| Formula | System | Functional | Remark | Result |
|---|---|---|---|---|
| dissociation of adsorbed CH<sub>3</sub>CH into CH<sub>3</sub>C* and H* on Al-terminated θ-CuAl<sub>2</sub>(001) | - | rev-vdW-DF2 | the surface itself rearranges | C-H distance in the transition state (breaking bond) 1.60 Å; magnitude of the transition state's imaginary frequency (rigid slab) 1186 cm-1; net Bader charge on the adsorbate in the transition state -2.08 e; zero-point correction to the forward barrier -0.19 eV |
| N vacancy close to the Al<sub>0.25</sub>Ga<sub>0.75</sub>N(0001)/Al<sub>2</sub>O<sub>3</sub> interface | 1.5 Å from interface 1 toward the Al<sub>0.25</sub>Ga<sub>0.75</sub>N bulk, Ga-polar Al<sub>0.25</sub>Ga<sub>0.75</sub>N(0001) in contact with Al<sub>2</sub>O<sub>3</sub>, site with 1 Al, 3 Ga nearest neighbours | HSE06 hybrid DFT | one site in one model | net spin moment (charge state -2) 1 μB; shortest distance across the vacancy, Al-Ga (charge state -2) 2.73 Å; largest Hirshfeld spin of one atom, on Ga (charge state -2) 0.22 μB |